Computed values

Sr$_2$MgSn (Fm$\bar{3}$m, #225), (110) face, 17.0 Å film | HISS | computed bandgap 0.00 eV
CaPtGa (P-6m2), (11-20) surface, 6.4 Å film | MS-PBEl (remark: doubtful: it includes the strain energy of another functional's geometry) | γ$_{surf}$ 1.11 J/m2
Pd$_2$AuSn$_4$ (R$\bar{3}$m, #166), (10$\bar{1}$1) face, 3.7 Å film | optPBE-vdW (remark: doubtful: it includes the strain energy of another functional's geometry) | γ$_{surf}$ 0.72 J/m2
TaNb$_2$Al$_9$ (C2/m, #12), (100) face, 12.8 Å film | LDA | electron work function 4.04 eV